{"formula": "first transition state in the aqueous cleavage of the Zr-N bond of ZrF3-NHZr(OH)3 (a cluster model of the oxidised surface of a nitride of Zr) by HCl", "case": "3 further explicit waters, etchant at 1 mol/L, its parts already together, a path on which the metal first binds the new group; at this point: Zr-Cl forms", "xc": "ωB97M-V/SMD//B3LYP-D4", "Zr-N Wiberg bond order (bond to the leaving group)": 0.45, "intrinsic atomic orbital charge on the central Zr [e]": 1.88, "intrinsic atomic orbital charge on the leaving N [e]": -0.97, "Zr-Cl Wiberg bond order (forming bond)": 0.11}
{"formula": "intermediate in the aqueous cleavage of the Zr-N bond of Zr(OH)3-NHZr(OH)3 (a cluster model of the oxidised surface of a nitride of Zr) by H3PO4", "case": "3 further explicit waters, etchant at 1 mol/L, a path on which the metal first binds the new group; at this point: with the bond whole and a new group other than water on the metal", "xc": "ωB97M-V/SMD//B3LYP-D4", "Zr-N Wiberg bond order (bond to the leaving group)": 0.47, "intrinsic atomic orbital charge on the central Zr [e]": 1.71, "intrinsic atomic orbital charge on the leaving N [e]": -0.96}
{"formula": "third transition state in the aqueous cleavage of the Zr-N bond of ZrF3-NHZr(OH)3 (a cluster model of the oxidised surface of a nitride of Zr) by H2O2 (keeping its O-O bond)", "case": "3 further explicit waters, etchant at 1 mol/L, a path on which the metal first binds the new group; at this point: Zr-O forms and Zr-N breaks", "xc": "ωB97M-V/SMD//B3LYP-D4", "Zr-N Wiberg bond order (bond to the leaving group)": 0.05, "intrinsic atomic orbital charge on the central Zr [e]": 1.89, "intrinsic atomic orbital charge on the leaving N [e]": -0.97}
{"formula": "first transition state in the aqueous cleavage of the Zr-N bond of Zr(OH)3-NHZr(OH)3 (a cluster model of the oxidised surface of a nitride of Zr) by F⁻", "case": "3 further explicit waters, etchant at 1 mol/L, a path on which the metal first binds the new group; at this point: Zr-F forms", "xc": "ωB97M-V/SMD//B3LYP-D4", "Zr-N Wiberg bond order (bond to the leaving group)": 0.45, "intrinsic atomic orbital charge on the central Zr [e]": 1.75, "intrinsic atomic orbital charge on the leaving N [e]": -0.99, "Zr-F Wiberg bond order (forming bond)": 0.10}